First-principles data

According to DFT-r2SCAN, Hf2N2Se [P-3m1] has a volume of 15 Å³/atom.
At the PET-OMat-S (machine-learned potential) level, LaCo2SiGe [I4mm] shows a bulk modulus of 107 GPa.
At the PBEsol+DMFT level, GaPtFeMn [#216] (using the MnFeNiGa cell parameters) shows a largest lasting moment of a d shell in the paramagnet of 3.190 μB and a largest instantaneous moment of a d shell of 3.414 μB.
At the rMS-RPBEl level, HfLiNO [#187] shows a formation energy of -2.0 eV/atom.